DFT results

## ZrO2 (P42/nmc), interstitial Mn
r2SCAN with HSE06 band edges results
remark: a lower state may be missing; less sure for a partly filled d or f shell; an unsure finite-size correction; the carriers may be the host's own; a charge may not be stable; the host's gap may be too narrow
(7+/6+) defect level above the top of the valence band: 0.55 eV
(7+/6+) defect level below the bottom of the conduction band: 5.16 eV

## β-Si₃N₄(0001) surface terminated with 6.0 OH nm⁻² and 6.0 NH nm⁻², HfCl4 adsorbed, 1.50 nm² cell
r2SCAN+rVV10 results
remark: includes a surface proton's move; the slab has a lower form
shortest adsorbate–surface Hf–O distance (Hf of the adsorbate, O of the surface): 1.94 Å
shortest adsorbate–surface Cl–H distance (Cl of the adsorbate, H of the surface): 2.16 Å
percentage elongation of the most stretched Hf-Cl bond of the adsorbate: 8 %
Bader net charge of the adsorbate: -0.16 e

## PF₃ adsorbed on the Ru(0001) surface precovered with 3.8 × 10^14 N atoms/cm², 1.59 nm² cell
r2SCAN+rVV10//rev-vdW-DF2 results
remark: the same calculation in rev-vdW-DF2 missed its lab check on clean surfaces
chemisorption or physisorption energy (negative if bound): -2.05 eV

## the gas-phase reaction SiCl3(CH2CH2CH3) + Si(O)(OSiH3)3 → SiCl3(CHCH2CH3) + Si(OH)(OSiH3)3, second reactant: a molecular model of a non-bridging oxygen, which is an Si-O radical; surface modeled: silica
ωB97X-D3(BJ) results
newly formed O–H bond distance in product 2: 0.96 Å
Mayer bond order (MBO) of the newly formed O–H bond in the second product: 0.93
q(O) (Hirshfeld, reaction site, second product): -0.31 e

## Ge(001) with an overlayer of GeO₂ (model 2), O atom (bonded to 2 Ge at 1.75 Å with an angle of 132°; 3.6 Å from the defect's centre; 1.0 Å into the Ge from the interface) at a Ge dangling bond (backed by two O and one Ge) (charge -1; 1.5 Å into the amorphous GeO2 from the interface) in a stack
HSE06 ΔSCF results
remark: atoms' shifts narrowly missed their lab check; one small model of the interface; includes this model's interface dipole
ΔEB(O 1s) referenced to the average line position inside the a-GeO₂ layer without the defect: -1.58 eV

## sapphire (alumina), magnesium–hydrogen defect pair (Mg_Al–Hᵢ), charge +2, C1 symmetry, local vibrational mode: the highest of 3, mainly a stretch of O-H
PBEsol at r2SCAN's lattice results
remark: rough, as the stretch pulls hard on its neighbours
mode frequency (harmonic): 2848 cm-1

## W adatom on free-standing monolayer 2H-MoSe₂
r2SCAN+rVV10 results
remark: the same atoms are lower as another defect; not checked against measurements
binding energy of the free neutral atom to the sheet (positive if bound): 2.45 eV

## Pca2_1 Hf₀.₅Zr₀.₅O₂ (011) slab in vacuum (8 cation layers), polar axis c, Hf and Zr in alternate planes, with 3 HF taken up on each face per 37 Å² cell
r2SCAN+rVV10 results
remark: not checked against measurements
average cation Bader charge in cation layer 7 (counted from the positive polar surface): 2.68 e
average cation Bader charge in cation layer 8 (counted from the positive polar surface): 2.73 e

## reaction AlCpI2* → AlI2* + (Cp)* on Al/Sc-terminated Al3Sc(111)
RPBE//rev-vdW-DF2 results
forward barrier Ea,fwd, referenced to the adsorbed reactant: 0.15 eV
transition-state energy referenced to the vapour-phase reactant: -0.74 eV

## free-standing (101) slab of tetragonal (P42/nmc) HfO₂ with 4 cation layers, indexed on a 3.6 × 3.6 × 5.2 Å cell, bare
one-shot HSE06 on r2SCAN+rVV10 orbitals and geometries results
remark: not checked against measurements
γ_surf (mean of both faces): 1.20 J m⁻²
E_rel (reference: bulk monoclinic P21/c): 574.1 meV per cation
bulk energy difference ΔE, parent phase minus monoclinic (P21/c) phase: 155.5 meV per cation

## slab of hexagonal wurtzite AlN(0001) in contact on both sides with the N-terminated surface of short-circuited MoN(0001) electrodes, 8 cation planes thick, NiAs-type MoN strained to fit the film, abrupt single-domain model
HSE06 band edges on the r2SCAN+rVV10 line-up results
remark: this method missed its lab check; an electrode reconstructed
electron SBH at the interface on the tail side of the polarization vector: 3.27 eV
Φn (P pointing toward the interface): 4.03 eV
p-type SBH (polarization away from the interface): 2.42 eV
hole injection barrier at the electrode to which the polarization points: 1.66 eV

## formation of the CO⁺/RuCl₂⁻ ion pair in electron collisions with free RuCl₂(CO) molecules
ωB97M-V//ωB97X-D3(BJ) results
remark: not checked against measurements
thermodynamic energy threshold E_thr at 0 K: 12.60 eV